Computed values

## C<sub>3</sub>H<sub>4</sub>N<sub>2</sub> binding to [Cr(C<sub>3</sub>H<sub>4</sub>N<sub>2</sub>)(H<sub>2</sub>O)<sub>5</sub>]³⁺ in water (giving [Cr(C<sub>3</sub>H<sub>4</sub>N<sub>2</sub>)<sub>2</sub>(H<sub>2</sub>O)<sub>4</sub>]³⁺ + H<sub>2</sub>O), ligand, in any protonation state: pyrazole
LC-ωPBE-D3(BJ)/SMD//B3LYP-D4 with no outer waters results
remark: the same calculation in ωB97M-V/SMD missed its lab check; the method's mean absolute error on like measurements is 10.4 log units
lg K for complex formation at 25 °C: 5.1

## the aqueous equilibrium [Ce(H2O)8]³⁺ + C4H5NO4²⁻ ⇌ [Ce(C4H5NO4)(H2O)6]⁺ + 2 H2O, ligand, in any protonation state: iminodiacetate
ωB97M-V/SMD//B3LYP-D4 with 12 explicit outer waters results
remark: this method missed its lab check; the method's mean absolute error on like measurements is 2.5 log units; a structure keeps a stray imaginary mode
lg K for complex formation at 25 °C: 8.9
Δ<sub>r</sub>G° at 25 °C: -50.6 kJ/mol

## aqueous complexation reaction Ru(C<sub>2</sub>H<sub>3</sub>O<sub>2</sub>)<sub>2</sub>(H<sub>2</sub>O)<sub>4</sub>⁺ + C<sub>2</sub>H<sub>3</sub>O<sub>2</sub>⁻ = Ru(C<sub>2</sub>H<sub>3</sub>O<sub>2</sub>)<sub>3</sub>(H<sub>2</sub>O)<sub>3</sub>⁰ + H<sub>2</sub>O, ligand, in any protonation state: acetate
LC-ωPBE-D3(BJ)/SMD//B3LYP-D4 with no outer waters results
remark: the same calculation in ωB97M-V/SMD missed its lab check; the method's mean absolute error on like measurements is 10.4 log units
lg K for complex formation at 25 °C: 10.7

## formation of the neutral complex [VO(C<sub>4</sub>H<sub>4</sub>O<sub>6</sub>)(H<sub>2</sub>O)<sub>3</sub>] from [VO(H<sub>2</sub>O)<sub>5</sub>]²⁺ and C<sub>4</sub>H<sub>4</sub>O<sub>6</sub>²⁻ with release of 2 H<sub>2</sub>O in aqueous solution, ligand, in any protonation state: L-tartrate
PBE0-D3(BJ)/SMD//B3LYP-D4 with no outer waters results
remark: the same calculation in ωB97M-V/SMD missed its lab check; the method's mean absolute error on like measurements is 10.0 log units
lg K for complex formation at 25 °C: 17.1

## complex formation equilibrium [Fe(H<sub>2</sub>O)<sub>6</sub>]³⁺ + C<sub>5</sub>H<sub>7</sub>NO<sub>4</sub>²⁻ ⇄ [Fe(C<sub>5</sub>H<sub>8</sub>NO<sub>4</sub>)(OH)(H<sub>2</sub>O)<sub>3</sub>]⁺ + 2 H<sub>2</sub>O in aqueous medium, ligand, in any protonation state: L-glutamate
PBE0-D3(BJ)/SMD//B3LYP-D4 with 12 explicit outer waters results
remark: the same calculation in ωB97M-V/SMD missed its lab check; the method's mean absolute error on like measurements is 3.3 log units
lg K for complex formation at 25 °C: 14.9